Crystal, Symmetry, Case, Theory, Remark, Result
pristine (010) facet of Pnma NiSi (smallest lattice constant b), -, "O atom (bonded to C; O-C 1.14 Å) of intact adsorbed Ni(CO)4, adsorbed at an areal density of 0.89/nm²", r²SCAN on r²SCAN+rVV10 geometries, "the thin slab distorts; the surface is metastable, as it has a lower form; partly dissociated, with a bond stretched by over 18%; at best metastable, as a reacted form is lower; a charge-transfer final state, so the main line may lie higher", "Q_Bader of O (final state, incl. core-hole charge) -0.71 e; adsorbate Bader electron gain in the core-hole state (overstates charge transfer) 0.97"
monoclinic hafnium oxide, -, "hafnium-site titanium paired with the fluorine interstitial, q = -1", DFT-r2SCAN, -, Bader charge of one O atom 2.8 Å from the defect center -1.28 e; Bader charge of one O atom 3.0 Å from the defect center -1.19 e; Bader charge of one O atom 3.1 Å from the defect center -1.35 e; Bader charge of one O atom 3.3 Å from the defect center -1.33 e; Bader charge of one O atom 3.4 Å from the defect center -1.33 e; mean Bader charge per atom for 2 O atoms lying 3.6 Å from the defect center -1.30 e
ordered Hf0.5Zr0.5O2, Pc, "hafnium-site magnesium paired with hafnium-site tantalum, ferroelectric orthorhombic phase with alternating (001) planes of Hf and Zr, q = -1", DFT-r2SCAN, -, Bader charge of one O atom 4.1 Å from the defect center -1.32 e; Bader charge of one Hf atom 5.4 Å from the defect center 2.65 e
β-Ga2O3, C2/m, "Be on Ga's site next to S on O's site, charge -1, on the Ga site with 4 O at 1.84 to 1.87 Å and the O site with 3 Ga at 1.84 to 1.94 Å", DFT-r2SCAN, -, Bader charge of one O atom 3.8 Å from the defect center -1.31 e; mean Bader charge per atom for 2 O atoms lying 3.9 Å from the defect center -1.31 e
hydroxylated monoclinic ZrO2(-111) surface (4.5 bridging OH/nm²), -, "O atom (bonded to 2 H, and to Zr of the surface; donating an H bond to O) of intact adsorbed H2O, adsorbed at an areal density of 0.75/nm²", r²SCAN on r²SCAN+rVV10 geometries, a bond of the surface opens, "ground-state partial charge on O from Bader analysis -1.32 e; Q_Bader of O (final state, incl. core-hole charge) -0.98 e; adsorbate Bader electron gain in the core-hole state (overstates charge transfer) 0.24"
hexagonal La2O3, P-3m1, "Si on La's site next to interstitial O, charge -1, on the O site with 4 La at 2.37 to 2.45 Å", DFT-r2SCAN, -, mean Bader charge per atom for 3 O atoms lying 3.9 Å from the defect center -1.38 e; Bader charge of one La atom 4.4 Å from the defect center 2.11 e; Bader charge of one La atom 4.6 Å from the defect center 2.12 e; Bader charge of one La atom 4.7 Å from the defect center 2.12 e; Bader charge of one La atom 4.9 Å from the defect center 2.08 e; Bader charge of one O atom 5.2 Å from the defect center -1.35 e
MgO, Fm-3m, "B on Mg's site next to Ga on Mg's site, charge 0", DFT-r2SCAN, -, mean Bader charge per atom for 2 O atoms lying 1.4 Å from the defect center -1.65 e; mean Bader charge per atom for 2 Mg atoms lying 2.6 Å from the defect center 1.68 e; Bader charge of one O atom 2.6 Å from the defect center -1.60 e; Bader charge of one O atom 2.7 Å from the defect center -1.62 e; mean Bader charge per atom for 2 Mg atoms lying 2.7 Å from the defect center 1.67 e; mean Bader charge per atom for 2 O atoms lying 2.8 Å from the defect center -1.64 e
OH-terminated amorphous InGaZnO4 (6.9 OH nm⁻²), -, "surface O atom (bonded to Ga and Zn, and to Sn of the adsorbate; 0.8 Å below the adsorbate-free surface's top heavy atom) beside the adsorbed product of the step O-SnBr3* + H2O → O-SnBr2(OH)* + HBr (earlier: SnBr4 binds at O-H and loses Br as HBr), adsorbed at an areal density of 0.86/nm²", r²SCAN on r²SCAN+rVV10 geometries, "one small patch, and a learned potential made the glass; the surface is metastable, as it has a lower form; the product may have lower forms", "ground-state partial charge on O from Bader analysis -1.25 e; Q_Bader of O (final state, incl. core-hole charge) -0.77 e"
cubic scandium oxide, -, "scandium-site zirconium paired with an oxygen vacancy defect, charge +1, on the Sc site with 6 O at 2.08 to 2.16 Å, atom: O with 1 Zr at 2.09 Å and 3 Sc at 2.12 to 2.18 Å, 2.1 Å from the defect", DFT-r2SCAN, -, ground-state q_Bader(O) -1.37 e; Δq_Bader(O) relative to the pristine bulk 0.01 e
bixbyite indium oxide, -, "indium-site gallium paired with indium-site zirconium, Q = +1 e, one In site with CN = 6, d(In–O) = 2.18 Å, the other with CN = 6, d(In–O) = 2.13–2.23 Å", DFT-r2SCAN, -, Bader charge of one O atom 0.8 Å from the defect center -1.32 e; mean Bader charge per atom for 3 O atoms lying 2.5 Å from the defect center -1.31 e; Bader charge of one O atom 2.6 Å from the defect center -1.29 e; Bader charge of one In atom 2.8 Å from the defect center 1.93 e; Bader charge of one O atom 2.9 Å from the defect center -1.29 e; mean Bader charge per atom for 2 O atoms lying 3.0 Å from the defect center -1.31 e
β-Si3N4(0001) with 6.0 Si-H and 6.0 NH per nm², -, "O atom (bonded to N of the surface) of reacted O3 (split into OH (with H from the slab, on Si), O (on Si) and O (on N)), adsorbed at an areal density of 0.67/nm²", r²SCAN on r²SCAN+rVV10 geometries, "other products may be lower; less sure, as electrons probably drifted into a level that the hole pulls down", "Q_Bader of O (final state, incl. core-hole charge) -0.31 e; adsorbate Bader electron gain in the core-hole state (overstates charge transfer) 0.86"
cubic yttrium oxide, Ia-3, "yttrium-site aluminum paired with an oxygen interstitial, -2 charge state, on the yttrium site with 6 oxygen neighbors between 2.25 and 2.33 Å", DFT-r2SCAN, -, Bader charge of one O atom 0.9 Å from the defect center -1.50 e; Bader charge of one O atom 2.0 Å from the defect center -1.56 e; mean Bader charge per atom for 2 O atoms lying 2.1 Å from the defect center -1.56 e; mean Bader charge per atom for 3 Y atoms lying 2.6 Å from the defect center 2.21 e; Bader charge of one O atom 3.1 Å from the defect center -1.45 e; mean Bader charge per atom for 2 O atoms lying 3.2 Å from the defect center -1.44 e
"hydroxylated wurtzite ZnO(0001), with 5.6 bridging OH per nm²", -, "surface O atom (bonded to H and 2 Zn; accepting an H bond from O; 0.1 Å above the adsorbate-free surface's top heavy atom; one of 2 alike) beside intact adsorbed HfCp(NMe2)3, coverage 0.92 per nm²", r²SCAN on r²SCAN+rVV10 geometries, "the slab has an unscreened polarization field; partly dissociated, with a bond stretched by over 18%; a bond of the surface opens; less sure, as electrons probably drifted into a level that the hole pulls down", "Q_Bader of O (final state, incl. core-hole charge) -0.82 e"
OH-terminated amorphous Al2O3 (7.2 OH nm⁻²), -, "surface O atom (bonded to 2 Al; 4.9 Å below the adsorbate-free surface's top heavy atom) beside reacted ZrCp(NMe2)3 (turned into C11H24N3Zr (with H from the slab, on O)), adsorbed at an areal density of 0.45/nm²", r²SCAN on r²SCAN+rVV10 geometries, "one small patch, and a learned potential made the glass; the surface is metastable, as it has a lower form; other products may be lower", "ground-state partial charge on O from Bader analysis -1.64 e; Q_Bader of O (final state, incl. core-hole charge) -0.91 e"
0.5 ML O(3-fold hollow)/Mo(110)-(2×1), -, "surface O atom (bonded to 3 Mo, and to Hf of the adsorbate; 0.1 Å above the adsorbate-free surface's top heavy atom; one of 2 alike) beside reacted Hf(NEtMe)4 (split into C9H24HfN3 (on Mo and O) and C3H8N (on Mo)), adsorbed at an areal density of 0.55/nm²", r²SCAN on r²SCAN+rVV10 geometries, other products may be lower, "ground-state partial charge on O from Bader analysis -1.21 e; Q_Bader of O (final state, incl. core-hole charge) -0.81 e; difference between the highest and lowest initial-state O 1s shifts of like atoms 0.28 eV"
hafnon (hafnium silicate), -, "silicon-on-hafnium antisite defect paired with a silicon-on-hafnium antisite defect, q = -2", DFT-r2SCAN, -, "Bader charge on a single O atom at 3.6 Å from the defect centre, the higher of 2 distinct values there -1.46 e; mean Bader charge per atom for 2 O atoms lying 3.8 Å from the defect center -1.44 e; Bader charge of one Si atom 3.9 Å from the defect center 3.18 e; Bader charge of one O atom 4.2 Å from the defect center -1.45 e; Bader charge of one Si atom 4.3 Å from the defect center 3.20 e; Bader charge of one Hf atom 5.2 Å from the defect center 2.71 e"
OH-terminated α-cristobalite SiO2(101) bearing 4.9 single Si–OH groups per square nanometer, -, "surface O atom (bonded to Si, and to V of the adsorbate; 0.3 Å below the adsorbate-free surface's top heavy atom) beside the adsorbed product of the step O-H* + VO(OiPr)3 → O-V(OH)(OiPr)3*, adsorbed at an areal density of 0.61/nm²", r²SCAN on r²SCAN+rVV10 geometries, the product may have lower forms, "ground-state partial charge on O from Bader analysis -1.37 e; Q_Bader of O (final state, incl. core-hole charge) -0.83 e"
4H-silicon carbide, P63mc, "silicon-site titanium paired with the oxygen interstitial, 4H polytype, charge -2, on the Si site with 4 C at 1.88 to 1.89 Å, atom: O with 3 Si at 1.77 to 1.80 Å, 1 Ti at 1.90 Å and 3 C at 2.29 to 2.31 Å, part of the defect", DFT-r2SCAN, -, ground-state q_Bader(O) -1.60 e
"(100) surface of Si0.5Ge0.5 with each dimer capped by OH at silicon and H at germanium, the groups alternating sides along the row", -, "O atom (in C5H13AlO; bonded to C and Al, and to Si of the surface) of reacted AlMe2(OiPr) (turned into C5H14AlO2 (with OH from the slab, on Si)), adsorbed at an areal density of 0.82/nm²", r²SCAN on r²SCAN+rVV10 geometries, one random arrangement of the alloy; other products may be lower, "ground-state partial charge on O from Bader analysis -1.45 e; Q_Bader of O (final state, incl. core-hole charge) -0.88 e; adsorbate Bader electron gain in the core-hole state (overstates charge transfer) 0.21"
uncovered (110) face of tungsten, -, "O atom (bonded to 2 H, and to W of the surface) of intact adsorbed H2O, adsorbed at an areal density of 0.88/nm²", r²SCAN on r²SCAN+rVV10 geometries, -, "ground-state partial charge on O from Bader analysis -1.32 e; Q_Bader of O (final state, incl. core-hole charge) -1.06 e; adsorbate Bader electron gain in the core-hole state (overstates charge transfer) 0.56"
clean Cu2O(111), -, "surface O atom (bonded to N of the adsorbate; 2.6 Å above the adsorbate-free surface's top heavy atom) beside reacted NF3 (split into NO (with O from the slab, with no bond to the surface) and 3 × F (on Cu)), adsorbed at an areal density of 0.81/nm²", r²SCAN on r²SCAN+rVV10 geometries, "another termination may be more stable; the surface is metastable, as it has a lower form; includes a rearrangement of the slab; other products may be lower; less sure, as electrons probably drifted into a level that the hole pulls down", "Q_Bader of O (final state, incl. core-hole charge) -0.40 e"
orthorhombic Hf0.5Zr0.5O2 slab between the (111) surfaces of two TiN electrodes, -, O atom (bonded to 2 Hf at 2.07 to 2.26 Å and 2 Zr at 2.22 Å; 3.2 Å from the defect's centre; 3.7 Å into the orthorhombic Hf0.5Zr0.5O2 from the electrode's outer plane that the polarization points towards) at an O vacancy (4.4 Å into the orthorhombic Hf0.5Zr0.5O2 from the electrode's outer plane that the polarization points towards) in a stack, DFT-r2SCAN, one small model of the interface; the stack's own moments are left out, Bader partial charge q of oxygen (ground state) -1.39 e
amorphous SiO2 between TiN(001) electrodes with 1.7 more O per nm², -, O atom (bonded to 1 Si at 1.62 Å and 1 Ti at 1.88 Å with an angle of 95°; bonded to the added Ti; 4.0 Å into the amorphous SiO2 from the electrode's outer plane) at Ti on Si's site (2.1 Å into the amorphous SiO2 from the electrode's outer plane) in a stack, DFT-r2SCAN, one small model of the interface, Bader partial charge q of oxygen (ground state) -1.42 e; screening charge (electrons gained) on the core-hole atom in bands within roughly 1 eV of E_F -0.01
rutile germanium dioxide, -, "germanium-site arsenic paired with germanium-site arsenic, charge 0, atom: O with 2 As at 1.77 to 2.14 Å and 1 Ge at 1.89 Å, 1.8 Å from the defect", DFT-r2SCAN, -, ground-state q_Bader(O) -1.21 e; Δq_Bader(O) relative to the pristine bulk 0.08 e
clean InAs(110), -, "O atom (in ClMoO2; bonded to Mo, and to In of the surface; one of 2 alike) of the adsorbed product of the step MoO2Cl2 → MoO2Cl* + Cl*, adsorbed at an areal density of 0.64/nm²", r²SCAN on r²SCAN+rVV10 geometries, the product may have lower forms, ground-state partial charge on O from Bader analysis -0.92 e
uncovered (111) face of palladium, -, "O atom (bonded to C; O-C 1.14 Å; one of 3 alike) of intact adsorbed Mo(CO)6, adsorbed at an areal density of 0.95/nm²", r²SCAN on r²SCAN+rVV10 geometries, "at best metastable, as a reacted form is lower", ground-state partial charge on O from Bader analysis -1.12 e
"Ge(100)-p(2×2) (clean, buckled dimers)", -, "O atom (bonded to 2 Ge of the surface) of adsorbed atomic O, adsorbed at an areal density of 0.78/nm²", r²SCAN on r²SCAN+rVV10 geometries, a bond of the surface opens, "ground-state partial charge on O from Bader analysis -1.24 e; Q_Bader of O (final state, incl. core-hole charge) -0.78 e; adsorbate Bader electron gain in the core-hole state (overstates charge transfer) 0.54"
NH-terminated TiN(111) (1 ML of NH on the sites of the next N layer), -, "O atom (bonded to C) of intact adsorbed CO, adsorbed at an areal density of 1.08/nm²", r²SCAN on r²SCAN+rVV10 geometries, an idealized termination; a bond of the surface opens, ground-state partial charge on O from Bader analysis -1.16 e
uncovered (111) face of copper, -, "O atom (bonded to H and O, and to Cu of the surface) of intact adsorbed HO2, adsorbed at an areal density of 1.14/nm²", r²SCAN on r²SCAN+rVV10 geometries, "at best metastable, as a reacted form is lower", "ground-state partial charge on O from Bader analysis -0.71 e; Q_Bader of O (final state, incl. core-hole charge) -0.60 e; adsorbate Bader electron gain in the core-hole state (overstates charge transfer) 0.81"
clean In0.5Ga0.5As(110), -, "O atom (bonded to O, and to As of the surface) of intact adsorbed O3, adsorbed at an areal density of 0.69/nm²", r²SCAN on r²SCAN+rVV10 geometries, "the alloy is an ordered stand-in; at best metastable, as a reacted form is lower", ground-state partial charge on O from Bader analysis -0.53 e